Simulation summary

ScLuH2Br4 in #187; HSE06+D3; computed energy gap: 3.87 eV
In3BiTe4 in I4/mmm; HSE06 hybrid DFT; computed energy gap: 0.00 eV